We ran r2SCAN-D4/SMD//B3LYP-D4 with no outer waters and a literature proton hydration energy on the solution-phase equilibrium [La(HO₂)₂(H₂O)₅]⁺ ⇄ [La(HO₂)₂(OH)(H₂O)₃] + H⁺ + H₂O (solvent: water) (ligand, in any protonation state: peroxide) (remark: the same calculation in ωB97M-V/SMD missed its lab check; the method's mean absolute error on like measurements is 4.0 log units) and found that its acid dissociation constant (pKa) at 25 °C is 13.8. We ran PBEsol on r2SCAN geometries on substitutional Zr on the Ti site in amorphous Ti₄₂Si₈N₅₀ (site-averaged) (remark: not checked against measurements; a learned potential made the glass; other atoms move most in some hops; sites were chosen for an easy hop of the host's atom) and found that its ΔQ relative to Ti self-diffusion (ΔE_m − E_b, vacancy mechanism, E_b > 0 for attraction) is -0.22 eV. When SiH₂Cl₂(ads) → SiH₂Cl(ads) + Cl(ads) over Cp-precovered (1.9 per nm²) Ni/Si-terminated NiSi(111) (surface cell area 1.54 nm²) is calculated with harmonic transition-state theory on rev-vdW-DF2 (remark: this method missed its lab check on clean surfaces' barriers; an adsorbed state may be short-lived; getting through the layer probably has a higher barrier; only an estimate, as no saddle converged), the log10(k_f/s⁻¹) at 200 °C is 11.4, the log10(k_f/s⁻¹) at 300 °C is 11.4 and the log10(k_f/s⁻¹) at 400 °C is 11.3. When a Ga atom (bonded to 4 O; 3.90 Å from the defect) at an O vacancy (charge 0; the missing O was bonded to 1 In, 1 Ga and 1 Zn; nearest metals In at 1.8 Å, Ga at 2.0 Å, Zn at 2.2 Å, In at 3.3 Å and In at 3.5 Å) in amorphous 2:3:1 indium-gallium-zinc oxide is calculated with r2SCAN (remark: not checked against measurements; a learned potential made the glass; includes a lasting rearrangement of the glass; with the core hole its sign may differ), the initial-state contribution to the Ga 1s binding energy shift from the average over Ga atoms in the defect-free film is 0.17 eV and the Ga 1s binding energy shift without final-state effects, relative to the same atom in the absence of the defect is -0.14 eV. When an O atom (bonded to 1 Ga and 2 Zn; 2.81 Å from the defect) at an O vacancy holding two H (charge +2; as one H on metal and a hydroxyl; the missing O was bonded to 1 Ga and 2 Zn; nearest metals Ga at 1.7 Å, Zn at 2.1 Å, Zn at 2.1 Å, Zn at 2.9 Å and Zn at 3.8 Å) in a-GaZnO (Ga:Zn = 1:1) is calculated with LAK on r2SCAN geometries (remark: such values missed their lab check; a learned potential made the glass; the sign means little, as η is near 1), the ¹⁷O quadrupolar coupling constant C_Q is -4.25 MHz. When ZrO₂ (polar orthorhombic, No. 29) doped with Al on 6.25% of cation sites and H on 3.12% of anion sites (stress-free cell, one SQS of composition Zr₃₀Al₂O₆₂H₂, uniform +P to -P reversal, polar ↔ spacer layers) is calculated with r2SCAN+rVV10, the V_TS per cation is 33.68 Å^3 and the calculated bandgap energy (at the transition state) is 4.35 eV. We ran binary-encounter-Bethe (BEB) theory on G0W0 levels//ωB97X-D3(BJ) on gaseous BH2(OiPr) (name: isopropoxyborane) (remark: this method missed its lab check) and found that its peak value of the total electron ionisation cross-section Q_ion is 12.6 Å². We ran r2SCAN on HSE06 geometries on the C–Sc complex (Cᵢ–Sc_Si) in 4H-SiC (P6₃mc, No. 186) (4H polytype, charge 0, spin 1/2, on the quasi-cubic site of Si, about Cs symmetry, nucleus: C with 3 Si at 1.81 to 1.83 Å and 1 Sc at 2.11 Å, 3.03 Å from the atom with the most spin) (remark: in a test radical the isotropic part was over 25% off the all-electron value) and found that its A_iso(¹³C) is 9.12 MHz and its ¹³C anisotropic hyperfine parameter b (A∥ = a + 2b) is 3.91 MHz. When a Zn atom (bonded to 4 O at 1.87 to 2.12 Å) in a-GaZnO (Ga:Zn = 1:5) (pristine, quenched model 7) is calculated with r2SCAN (remark: such values missed their lab check; a learned potential made the glass), the zinc-67 quadrupolar coupling C_Q is 25.2 MHz and the asymmetry η_Q of the quadrupole coupling tensor is 0.89. We ran r2SCAN+rVV10 on a polar Pca2_1 Hf₀.₅Zr₀.₅O₂(001) slab between the O faces of two RuO₂(100) electrodes shorted together (8 cation planes thick, ordered alloy, rutile RuO2 strained to fit the film, abrupt single-domain model, polarization counted from cubic fluorite, with 1 O added for each outermost cation at its top interface, polarized away from the top interface, planes counted from the interface that the polarization points away from) (remark: not checked against measurements) and found that its layer-resolved density of states at E_F for cation layer 1 is 0.036 per eV per cation, its layer-resolved density of states at E_F for cation layer 2 is 0.0028 per eV per cation, its layer-resolved density of states at E_F for cation layer 3 is 0.00032 per eV per cation, its layer-resolved density of states at E_F for cation layer 4 is 2.6e-05 per eV per cation, its layer-resolved density of states at E_F for cation layer 5 is 1.6e-05 per eV per cation and its layer-resolved density of states at E_F for cation layer 6 is 0.00016 per eV per cation. We ran r2SCAN on diffusion of the substitutional Ti–Ru-vacancy pair along the Σ3 (112)[1-10] STGB of CsCl-type RuAl (remark: not checked against measurements; the defect's lowest form includes an antisite, and might come apart) and found that its barrier height for diffusive migration along [1-10] is 2.96 eV and its barrier height for diffusive migration along [11-1] is 3.86 eV. We ran harmonic transition-state theory on r2SCAN+rVV10//rev-vdW-DF2 on cyclo[C(CH₃)(SiI₂)CHCHCHCH](ads) → MeCp(ads) + SiI₂(ads) on ZrSi₂(021) with Si termination (c < a < b setting) (remark: the same calculation in rev-vdW-DF2 missed its lab check on barriers) and found that its log10(k_f/s⁻¹) at 200 °C is 10.1, its log10(k_f/s⁻¹) at 300 °C is 10.8, its log10(k_f/s⁻¹) at 400 °C is 11.4 and its base-10 logarithm of the per-site reverse rate constant in s⁻¹ at 300 °C and unit coverages is 2.1. We ran HSE06 on an O vacancy in amorphous In-Sn-Zn oxide (In:Sn:Zn = 4:1:1) (remark: a learned potential made the glass; probably too shallow; leaves out levels buried in the valence band; some of its traps are shallow in r2SCAN, and may ionise in a larger cell) and found that its σ of the occupied KS defect level over sites, charge 0 is 0.40 eV. We ran DD-r2SCAN on Re on the Ti site (Re_Ti) in rutile (TiO₂) (total magnetic moment 1 μB for q = +2 and 2 μB for q = +1, metastable configuration at q = +1) (remark: depends on the cell's size; the host also self-traps holes; such values missed their lab check) and found that its vertical emission energy for radiative capture of a hole by the defect in charge state +1 is 1.36 eV and its vertical excitation energy from the VBM to the defect level, initial charge state +2 is 3.02 eV. We ran HSE06 on N on the O site (N_O) in cubic Y₂O₃ (net magnetization 0 μB (q = +1), 1 μB (q = 0)) (remark: one charge is never the lowest (negative U); the spin is unsure; a lower electronic state was found; the carrier changes its orbital on the way; one vibration describes it poorly; the host also self-traps holes; such barriers missed their lab check, and real ones can be far lower) and found that its classical barrier to hole trapping by the defect in charge state 0, from configuration-coordinate curves is 0.15 eV. When Ge on the Hf site (Ge_Hf) in ordered Hf₀.₅Zr₀.₅O₂ (Pc, No. 7) (net magnetization 1 μB (q = +1), 0 μB (q = 0)) is calculated with HISS (remark: such values missed their lab check), the full width at half maximum of the emission band at 0 K for electron capture at charge +1 is 0.56 eV. When the initially bare (1-102) surface of α-Al₂O₃ after O → 2 F exchange at 1.6 O sites per nm² (1.22 nm² surface cell) is calculated with r2SCAN+rVV10 (remark: a rebuilt layer, which a real surface needn't reach), the E_vac(modified) − E_vac(unmodified), each relative to the potential deep in the slab is 0.63 eV. When a subsurface F interstitial in Ti₅Si₃(0001) (Si/Ti termination) (fluorine overlayer of 4.2 atoms/nm² (2 per cell), most loosely bound atom at its most stable interstitial site 2.15–4.3 Å deep, others left adsorbed) is calculated with rev-vdW-DF2, the Δz of F from the topmost clean-surface atoms (positive outward) is -3.82 Å, the F–Ti NN distance is 2.25 Å, the distance from F to its nearest F neighbor in the adlayer is 4.79 Å and the atoms-in-molecules (AIM) charge of fluorine is -0.87 e. When the band of the symmetric Si-C stretch of CH3 bonded to Si (one mode per cell) at the reacting site before the step SiMe3* → SiMe2* + Me* (earlier: SiMe3(NMe2) dissociates at its bond to NMe2) on adsorbate-free Al(111) (cell area 1.1 nm²) is calculated with r2SCAN+rVV10, the average bond length for the stretching mode is 1.889 Å and the longitudinal Cartesian force constant between the bonded atoms is 13.1 eV/Å². When the etch step *OH + *OH → *O + H2O(g) (H2O forming from OH and a neighbouring OH; once the site has reacted with 2 HF) on adsorbate-free RuO₂(110) (1.18 nm² surface cell) is calculated with r2SCAN+rVV10 (remark: not checked against measurements; other bonds change too; r2SCAN+rVV10's magnetism here may be an artefact; the initial surface may have a lower form), the backward barrier from the adsorbed product state is 1.35 eV. When the reaction Ni(iPr-dad)2(g) + 42/5 chd(g) → Ni(s) + 42/5 C6H6(g) + 6 C2H4(g) + 4 HCN(g) + 52/5 H2(g) (chd: 1,3-cyclohexadiene, iPr-dad: 1,4-diisopropyl-1,4-diazabutadiene) is calculated with rev-vdW-DF2 (remark: this method missed its lab check, putting depositions too far uphill), the ZPE-uncorrected reaction energy (electronic energies only) is 9.63 eV, the reaction free energy at 200 °C with each gas at 1 bar is -6.27 eV, the reaction free energy at 300 °C with each gas at 1 bar is -8.97 eV and the reaction free energy at 400 °C with each gas at 1 bar is -11.70 eV. When randomly distributed Cl_Co substitutional defects in Co1 Si2 (Fm-3m, No. 225) (Co-site fraction 36%, overall site fraction 12.1/100) is calculated with r2SCAN on PBEsol geometries (remark: the lattice partly rebuilt itself on relaxing; a cell changed shape, which a film might not allow; not fully relaxed), the electronic density of states at the Fermi energy, N(E_F) is 0.23 states/(eV atom). We ran rev-vdW-DF2 on (CH₃)₃CNH₂ on CH₂CHCH₂-precovered Ru(0001) (2.9 CH₂CHCH₂/nm²) (surface cell area 1.02 nm²) (remark: this method missed its lab check on clean surfaces) and found that its ΔE_ads (negative for stable adsorption) is -0.97 eV and its weakening of adsorption relative to the clean surface (positive if weaker) is 0.46 eV. When the reaction Ga(acac)2* + F* → Ga vacancy + GaF(acac)2(g) at a top Ga atom (originally bonded to 6 F) on GaF3(01-12) at its sixfold site (2.01 nm² cell) is calculated with HSE06-D3(BJ)//r2SCAN+rVV10 (remark: not checked against measurements; a state may be metastable), the desorption energy of the etching product is 4.45 eV. We ran HSE06 ΔSCF on r2SCAN+rVV10 geometries on a Zr atom (in a molecule with no bond to the surface; bonded to 4 N) of intact adsorbed Zr(NEtMe)4 on silylated SiO₂ (α-cristobalite, (101) face) with 2.4 –OSi(CH₃)₃ and 2.4 residual OH per nm² (adsorbed at a surface density of 0.61 × 10¹⁴ per cm²) (remark: not checked against measurements; one of several forms of this termination; less sure for a transition metal in a compound) and found that its core-level Zr 3d5/2 binding-energy shift (relative to Zr bonded to 4 N in gaseous Zr(NEtMe)4) is -0.61 eV. We ran HSE06 on r2SCAN geometries on an O atom (bonded to 3 Ga and 1 Zn at 1.91 to 2.39 Å) in a-GaZnO (Ga:Zn = 5:1) (pristine, quenched model 7) (remark: such values missed their lab check; a learned potential made the glass) and found that its ¹⁷O quadrupolar coupling constant C_Q is 2.95 MHz. When the gas-phase ion-pair formation e⁻ + ScEt2(OH) → ScEt(OH)⁺ + C2H5⁻ + e⁻ is calculated with CCSD(T)//ωB97X-D3(BJ) (remark: not checked against measurements), the 0 K thermochemical limit for the reaction is 8.80 eV. When the reaction SiCl₂OCH(CH₃)₂* → CH₃CH(CH₃)O* + SiCl₂* on Si/Ti-terminated C54-TiSi₂(131) (axes a < b < c) is calculated with optB88-vdW//rev-vdW-DF2 (remark: the same calculation in rev-vdW-DF2 missed its lab check; the saddle has no imaginary mode on a rigid slab; the barrier may be too low, as DFT didn't follow the whole path), the intrinsic activation energy of the surface step, from the adsorbed reactant is 0.56 eV. We ran LAK with a full core hole on r2SCAN geometries on an O atom (neighbours Ga at 1.83 Å (which has 4 O), Zn at 1.94 Å (4 O), Zn at 2.01 Å (4 O)) in a-GaZnO (Ga:Zn = 1:2) (undefected host, quenched structure no. 6, broadening width 1 eV, energies corrected to reproduce the experimental peak in ZnO) (remark: not checked against measurements; a learned potential made the glass) and found that its O K-edge absorption cross section at the 1st of 4 peaks is 1.03 Mb, its X-ray absorption cross-section σ at the 2nd of 4 O K-edge peaks is 0.87 Mb, its O K-edge absorption cross section at the 3rd of 4 peaks is 0.50 Mb and its O K-edge XAS peak cross-section (peak 4 of 4) is 0.41 Mb. When the ligand transfer F* + Ga(CH3)3 → CH3* + GaF(CH3)2, which hands CH3 to a top Zr atom (originally bonded to 6 F) on β-ZrF₄(100) slab (1.54 nm² surface cell) is calculated with RPBE//r2SCAN+rVV10 (remark: not checked against measurements), the energy of the most strongly bound state found relative to the separated reactants is 0.36 eV and the ΔE_reaction, most strongly bound state found to noninteracting products is 0.80 eV. When a freestanding HfO₂ membrane with (101) faces and 6 cation layers, derived from the tetragonal P42/nmc polymorph (La/F codoped, 1 La for Hf and 1 F for O per 45 Å² cell, first cation layer, clean, hkl relative to a 3.6 Å × 3.6 Å × 5.2 Å cell) is calculated with r2SCAN+rVV10 (remark: not checked against measurements; the doped film is only metastable), the mean Δ bond vector, doped vs undoped, in cation layer 1 from the dopant-side face is 0.38 Å, the mean Δ bond vector, doped vs undoped, in cation layer 2 from the dopant-side face is 0.12 Å, the mean Δ bond vector, doped vs undoped, in cation layer 3 from the dopant-side face is 0.04 Å, the mean Δ bond vector, doped vs undoped, in cation layer 4 from the dopant-side face is 0.02 Å, the mean Δ bond vector, doped vs undoped, in cation layer 5 from the dopant-side face is 0.01 Å and the mean Δ bond vector, doped vs undoped, in cation layer 6 from the dopant-side face is 0.01 Å. When Rh(CH₂CHCH₂)₂(CH₂CHCH)(a) → Rh(CH₂CHCH₂)₂(a) + CH₂CHCH(a) on the rhodium (100) surface is calculated with harmonic transition-state theory on optB88-vdW//rev-vdW-DF2 (remark: the same calculation in rev-vdW-DF2 missed its lab check on barriers; the path may not begin at the reactant's pose), the base-10 logarithm of the per-site reverse rate constant in s⁻¹ at 300 °C and unit coverages is 8.9.